Calculated properties

crystal; symmetry; method; result
FrVBr₃; #194; r2SCAN+U+rVV10; "hole mass (in the ab plane) 14 m_e; hole mass (along c) 5.3 m_e"
NdCu4Ag; F-43m; DFT (r2SCAN); volume 15.4 Å³ per atom
C₁₆H₁₀HgN₄S₄; #5; hybrid DFT (HSE06); "calculated least direct gap 3.44 eV; calculated band gap with spin-orbit coupling 3.44 eV; calculated least direct gap with spin-orbit coupling 3.44 eV"
K₂ZnCr₂O₈·2H₂O; #15; DFT (r2SCAN); energy of formation -1.70 eV per atom
CsTiSe₂S; #2; hybrid DFT (HSE06); calculated band gap 1.67 eV
ZrRhSi; #62; DFT (r2SCAN); "reflectance (450 nm) 47 %; reflectance (550 nm) 49 %; reflectance (633 nm) 53 %; reflectance (650 nm) 53 %"
La₃Mg₂In₃; #71; DFT (r2SCAN); resistivity times mean free path along worst axis 50.1 ×10⁻¹⁶ Ω m²
MnCo₄Zn; #12; DFT (r2SCAN); "quadrupole coupling size (Zn) 6.41 MHz; highest NQR line (Zn) 1.92 MHz"
La₃Sc₂Sn₃; #193; DFT (r2SCAN); "sizes of spin moments (with spin-orbit coupling, La) 0.18 μB; sizes of spin moments (with spin-orbit coupling, Sc) 0.43 μB; net spin moment (with spin-orbit coupling) 2.76 μB per formula unit"
La2MgIn5; I4/mmm; DFT (r2SCAN); states at the Fermi level 0.48 per eV per atom
RbEu(NH₂)₃; #15; DFT (r2SCAN); "magnetisation 0.57 T; spin polarisation at Fermi level 82 %"
Sc₆HfZr₃; #11; DFT (r2SCAN); "states at the Fermi level per eV per atom of its element (Sc 3d) 0.91; states at the Fermi level per eV per atom of its element (Hf 5d) 1.12; states at the Fermi level per eV per atom of its element (Zr 4d) 1.05"